hydroxylated α-cristobalite SiO2(101) (single silanols, 4.9 OH/nm²), band of the Ga-O stretch of O bonded to Ga and Hf (mixed with the bend of OH bonded to Hf; the lower in wavenumber of 2 such; 2 modes per cell) at the reacting site after the step Hf-O-H* + GaMe3 → Hf-O-GaMe2* + CH4 (earlier: HfCl4 binds at O-H and loses Cl as HCl, then H2O replaces the grafted group's Cl with OH, releasing HCl (three times)), 1.6 nm² per periodic cell by rev-vdW-DF2 (remark: not checked against measurements; the product may have lower forms; less sure, as it couples to atoms that were held) → infrared band strength per cell for out-of-plane polarisation 78 km/mol